{"formula": "Na4Sr2SiAs4", "sg": "Cmc21, #36", "xc": "DFT-HSE06", "calculated lowest direct bandgap [eV]": 1.26, "calculated energy gap including spin-orbit interaction [eV]": 1.22, "crystal density [g/cm3]": 3.35, "energy above the convex hull of competing phases [meV per atom]": -9}